Calculated properties

## SbAsTe3 in #6, Pm order with 50% unlike pairs
PET-OMat-S+D3(BJ) (machine-learned potential) results
total-energy difference E − E(ordered P21/m): 2.930 meV atom⁻¹

## YScZnIn in #129
r²SCAN+SOC results
remark: doubtful: it includes the strain energy of another functional's geometry
total-energy difference E − E(ordered F-43m): -11.15 meV atom⁻¹

## ordered RuSi0.75Ge0.25 in #146, -1.2% uniaxial strain along [1-100]
r2SCAN results
cell volume per atom: 13.3 Å3/atom

## RbCdInI4Br2 in #5, +1.5% biaxial strain in the (001) plane, other dimensions held
HSE06 results
calculated VBM–CBM gap: 2.93 eV

## Li12As2BiP in Imm2
r2SCAN results
cell volume per atom: 16.7 Å3/atom

## Hf3Si3N8 in R3, +1.5% biaxial strain in the (0001) plane
MS2 results
cell volume per atom: 11.7 Å3/atom

## NiGe4 in #152, -1% biaxial strain in the (0001) plane
PBEsol results
DOS near E_F (about ±0.4 eV): 0.384 states/eV per atom
E_strained − E_unstrained: 2.027 meV atom⁻¹
half-trace of the in-plane stress tensor (compression negative): -1.807 GPa

## cubic perovskite potassium metaniobate, +0.5% uniaxial strain along [001]
HSE06 results
remark: doubtful: two programs disagree under PBEsol
absorption index k at 193 nm: 1.233

## RbNbP2O8 in #12
r²SCAN0 results
calculated VBM–CBM gap: 5.38 eV

## Y3SiC in #221
TM results
DOS near E_F (about ±0.2 eV): 0.428 states/eV per atom

## TiPt2S2Se4 in #164, -1% biaxial strain in the (0001) plane
vdW-DF-cx results
cell volume per atom: 20.6 Å3/atom

## LaTlS2 in #10, P2/m order with 67% unlike pairs
r2SCAN results
mass per unit volume: 6.241 g/cm^3
mean NN distance: 2.967 Å

## Ti2SnS3Se3 in #156
LAK results
remark: doubtful: it includes the strain energy of another functional's geometry
E_f: -1.01 eV per atom

## CoPd5 in #65
MACE-MPA-0 (machine-learned potential) results
E_f: 0.01 eV per atom

## TiCrAs in #189
PBEsol+SOC results
calculated VBM–CBM gap: 0.00 eV

## Co5Ni3 in #65
r2SCAN results
cell volume per atom: 10.6 Å3/atom